- WFe4 (I4/m): r²SCAN+rVV10 (remark: doubtful) mean density of states in a window of roughly ±0.2 eV centred on E_F 1.367 states/eV per atom
- TaV7 (I4/mmm): r2SCAN meta-GGA a-axis lattice constant 4.276 angstrom, c-axis lattice parameter 12.16 angstrom, density 8.028 g/cm3, mean nearest-neighbour distance 2.598 angstrom, shortest Ta nearest-neighbour distance 2.660 angstrom, longest Ta bond length in the first coordination shell 2.660 angstrom
- MgSnF6 (R-3), at 10 GPa: DFT (PBEsol) atomic volume 11 Å³/atom
- Mg2C3 (Pnnm): HSE06+BSE lowest direct exciton binding energy 0.680 eV, E_X (lowest bright state) 3.047 eV, refractive index at 589 nm including excitonic effects 2.605
- Ga2Al2NP3 (Cm), ε_biax = +2% in the (100) plane: r2SCAN meta-GGA harmonic mean of the directional hole effective masses 0.283 m_e, E(ε) − E(0) 10.28 meV per atom, mean biaxial stress (tension positive) 4.547 GPa
- Sc2CoSnGe (C2/m): r2SCAN meta-GGA Sn-site bond length averaged over the 9 nearest neighbours 2.897 angstrom
- AlAsSe (P21/m): HSE06+D3 calculated E_g (direct) 1.884 eV, modulus of rigidity (Hill average) 10.28 GPa, aggregate Young's modulus Y (VRH) 25.58 GPa, ν (Hill average) 0.243
- BaTiTe3 (P3m1): HSE06 hybrid DFT (remark: doubtful) calculated E_g (direct) 0.782 eV
- full-Heusler MnCo2Al, ε_biax = +0.8% in the (110) plane: PBEsol+DMFT largest long-lived d-shell local moment in the paramagnetic state 3.202 μB, max. d-shell μ_inst 3.433 μB
- Ba3HfZr2As6 (C2/m): r²SCAN+SOC mean density of states in a window of roughly ±0.4 eV centred on E_F 0.157 states/eV per atom
- Ti5In3 (Cmmm): PET-OMAD-S (machine-learned potential) modulus of rigidity (Hill average) 40.25 GPa, aggregate Young's modulus Y (VRH) 106.8 GPa, ν (Hill average) 0.326, longitudinal acoustic velocity (polycrystalline average) 4.818 km s⁻¹, transverse acoustic velocity v_T in polycrystalline form 2.447 km s⁻¹, Debye temperature from elastic constants 311.4 K
- ordered Sn0.5Ge0.5O2 (Cmmm), ε_biax = -2.4% in the (100) plane: TPSS atomic volume 11 Å³/atom
- ZrRuCoGa (F-43m): HSE06 hybrid DFT (remark: without LO-TO splitting) top zone-centre optical mode 240 cm^-1
- Pb2Nb2O7 (C2/m): HSE06+BSE refractive index at 589 nm including excitonic effects 2.400
- ZrCoZn5 (P4/mmm): PBEsol+DMFT calculated band gap 0.0 eV
- Fe3Cu3C2 (R32): r2SCAN meta-GGA magnetic moment per atom 0.6 μB/atom